Calculated properties

With HSE06+D3, we obtain for F2OSe (#11) a bulk modulus of 10 GPa.
With EAM (force field), we obtain for Ni2Pd (#12) a bulk modulus of 148 GPa.
With CAM-B3LYP, we obtain for CsCdCl2Br (P4/mmm) a bulk modulus of 32 GPa.
With PET-OMat-S (machine-learned potential), we obtain for GaMgNi2 (#225) a bulk modulus of 123 GPa.
Calculations on CaSSrTe (#160) with PET-MAD-S 1.6+D3(BJ) (machine-learned potential) yield a bulk modulus of 47 GPa.
With PET-OMAD-S+D3(BJ) (machine-learned potential), we obtain for As3Ga4P (#38) a bulk modulus of 74 GPa.
With PBEsol, we obtain for GaPdPt2Sc4 (#166) a bulk modulus of 127 GPa.
Calculations on CoI3 (C2/m) with rev-vdW-DF2 yield a bulk modulus of 21 GPa.
With PET-OMat-S (machine-learned potential), we obtain for Ga8P7Sb (I-42m) a bulk modulus of 69 GPa.
With HSE06, we obtain for CaTl2Bi2 (P63/mmc) a bulk modulus of 29 GPa.
With r2SCAN, we obtain for Hf3V2C3N2 (I4/mmm) a bulk modulus of 260 GPa.
With r2SCAN, we obtain for BiHRbY (#160) (using the RbInBiH cell parameters) a bulk modulus of 28 GPa.
With PBEsol, we obtain for KO2Sc (#194) (pressure: 10 GPa) a bulk modulus of 150 GPa.
With PBEsol, we obtain for GaNaO8W2 (#164) a bulk modulus of 51 GPa.
Calculations on BaBi2In4 (#12) with PET-OMAD-S (machine-learned potential) (remark: doubtful: it relaxed to a cell whose proportions differ from the given one's by over 8%) yield a bulk modulus of 32 GPa.
Calculations on Ge2La3Ni2 (#71) with PET-OMat-S (machine-learned potential) yield a bulk modulus of 63 GPa.
Calculations on AgHfMgY (#99) with PET-MAD-S 1.6 (machine-learned potential) yield a bulk modulus of 56 GPa.
With MACE-MPA-0 (machine-learned potential), we obtain for TiIrGa (P63/mmc) a bulk modulus of 161 GPa.
With PBEsol, we obtain for Mo5N3W (#156) a bulk modulus of 338 GPa.
With N12, we obtain for MgCu2SiS4 (I-42m) a bulk modulus of 81 GPa.
With PBEsol, we obtain for Ag3Pt (#139) a bulk modulus of 153 GPa.
Calculations on Cu3Mo3Ru2 (#155) with r2SCAN yield a bulk modulus of 223 GPa.
With r²SCAN+rVV10, we obtain for RuF2I2 (Cmmm) (remark: not the ground state; doubtful: it relaxed to a cell whose proportions differ from the given one's by over 8%) a bulk modulus of 20 GPa.
Calculations on CaCdMg4Cu4 (P-1) with PET-OMat-S (machine-learned potential) yield a bulk modulus of 51 GPa.
With PBEsol, we obtain for Lu2Ge2O7 (P43212) a bulk modulus of 151 GPa.
Calculations on Fe3RuTa4 (#123) with PET-OMat-S (machine-learned potential) yield a bulk modulus of 218 GPa.
Calculations on IrMn (P4/mmm) with r2SCAN yield a bulk modulus of 173 GPa.
Calculations on SrMoTeO6 (P312) (on the lattice of SrMnTeO6) with r2SCAN yield a bulk modulus of 141 GPa.
Calculations on LaAu5 (F-43m) with vdW-DF-C09 yield a bulk modulus of 153 GPa.
With SevenNet-0 (machine-learned potential), we obtain for Cu5Pt (#12) a bulk modulus of 153 GPa.
Calculations on Mo3Pd (#223) with SevenNet-0 (machine-learned potential) yield a bulk modulus of 257 GPa.
With MACE-MPA-0 (machine-learned potential), we obtain for AlCo3Mn2 (#164) a bulk modulus of 174 GPa.